Simulation summary

O-vacancy defect in low-density a-InGaZnO4 (5.24 g cm⁻³), mean over samples by HISS (remark: a learned potential made the glass; not checked against measurements) => EC − ε(+2/0) with each charge state at its lowest-energy site 0.27 eV